First-principles data

* CoSb$_{2}$ (No. 205): MACE-MPA-0 (machine-learned potential) isotropic shear modulus μ (Hill approximation) 37.70 GPa, aggregate Young's modulus Y (VRH) 100.3 GPa, energy relative to the Pnnm phase 103.8 meV/atom, Poisson's ratio ν$_{H}$ in the Hill approximation 0.331, polycrystalline longitudinal elastic wave velocity v$_{l}$ 4.242 km/s, isotropic aggregate V$_{S}$ 2.134 km/s
* YInGa$_{2}$O$_{6}$ (No. 146): MACE-MPA-0 (machine-learned potential) isotropic shear modulus μ (Hill approximation) 62.27 GPa, aggregate Young's modulus Y (VRH) 162.4 GPa, second-order elastic constant C$_{11}$ 270.3 GPa, second-order elastic constant C$_{12}$ 136.5 GPa, second-order elastic constant C$_{13}$ 76.92 GPa, second-order elastic constant C$_{33}$ 174.9 GPa
* ordered Zr$_{0.5}$Ti$_{0.5}$I$_{4}$ (No. 3): PET-OMAD-S+D3(BJ) (machine-learned potential) isotropic shear modulus μ (Hill approximation) 10.75 GPa, aggregate Young's modulus Y (VRH) 27.03 GPa
* Heusler YCu2In (Fm-3m): SevenNet-l3i5 (machine-learned potential) isotropic shear modulus μ (Hill approximation) 26.27 GPa, aggregate Young's modulus Y (VRH) 71.40 GPa, second-order elastic constant C$_{11}$ 115.2 GPa, second-order elastic constant C$_{12}$ 69.16 GPa, second-order elastic constant C$_{44}$ 28.68 GPa, Poisson's ratio ν$_{H}$ in the Hill approximation 0.359